First-principles data

GaAlP2 [R3m], neutral P vacancy (next to 3 Al and 1 Ga), 28-atom cell | LDA (remark: doubtful) | total magnetic moment per cell: 0.438 μ_B | largest local spin magnetic moment μ_spin: 0.066 μ_B